ωB97M-V//r2SCAN+rVV10 predicts that the reaction C2H3O2* + H2O → AcOH + OH* at a full inhibitor layer of acetic acid (bound by AcOH + OH* → C2H3O2* + H2O; 4.5 per nm²) on hydroxylated monoclinic ZrO2(-111) facet bearing 4.5 bridging OH groups per square nanometer (1.33 nm² of surface per supercell) (remark: r2SCAN+rVV10 missed its lab check on layers' densities and losses) has a ΔEr for forming the adsorbed products from the non-interacting reactants of 0.13 eV, an overall energy change of reaction from isolated reactants to isolated products of 1.24 eV and a gaseous product desorption energy of 1.11 eV.
rev-vdW-DF2 gives the sublimation 1/2 Y2(C5H4Me)4(OiPr)2(s) → YC15H21O(g) (molecular crystal, space group P21/c, Z = 2 in the primitive cell) (remark: this method missed its lab check on differences between like compounds; this functional's sublimation energies depend on the pseudopotentials) an electronic sublimation energy (no vibrational corrections) of 198.7 kJ/mol and a subl. enthalpy (298 K, ΔE_static − 2RT approximation) of 193.8 kJ/mol.
RPBE//rev-vdW-DF2 predicts that HCOOH on Rh(111) with 6.0 preadsorbed Cl atoms per nm² (slab area 1.01 × 10⁻¹⁴ cm² per cell) (remark: the same calculation in rev-vdW-DF2 missed its lab check on clean surfaces) has an adsorption energy (negative values indicate binding) of 0.12 eV.
r2SCAN+rVV10 with HSE06 band edges + a hydrogenic model with r2SCAN's band mass gives a Ta interstitial in zinc-blende InAs [F-43m] (remark: a lower state may be missing; spin-orbit coupling matters here, and is left out; less sure for a partly filled d or f shell; this method missed its lab check) a (3+/2+) triple donor level above the valence band of 0.40 eV, a (3+/2+) triple donor level below the conduction band of 0.03 eV, a (2+/+) double donor level above the valence band of 0.41 eV, a (2+/+) double donor level below the conduction band of 0.01 eV, a (+/0) donor level above the valence band of 0.42 eV and a donor ionization energy (+/0) of 0.00 eV.
r2SCAN+rVV10//rev-vdW-DF2 predicts that PF adsorbed on Si-terminated t-MoSi2(112) (remark: the same calculation in rev-vdW-DF2 missed its lab check) has a formation energy w.r.t. HF(g) + PH3(g) + H2(g) of -1.01 eV.
ωB97X-D3(BJ) predicts that gaseous Zr(CF3)Cl3⁻ (doublet, anion of: trichloro(trifluoromethyl)zirconium) has a Zr–C distance of 2.330 Å, a shortest Zr–Cl bond length (central atom to ligand) of 2.410 Å, a longest centre–ligand distance r_max(Zr–Cl) of 2.420 Å, a minimum C-Zr-Cl angle of 96 deg, a largest C–Zr–Cl bond angle of 122 deg and a smallest chlorine–zirconium–chlorine angle of 107 deg.
ωB97M-V//ωB97X-D3(BJ) gives the gas-phase dissociative electron attachment e⁻ + WO2(NMe2) → WO(NMe2) + O⁻ (remark: not checked against measurements) a reaction threshold energy from thermochemistry at 0 K of 5.98 eV.
ωB97X-D3(BJ) predicts that the activated complex of the gas-phase reaction in which SiH4 silylates RhCl3 to yield Rh(SiH3)Cl2 and HCl (on the triplet potential energy surface) has a sum of atomic spin populations over the first reactant of 2.04.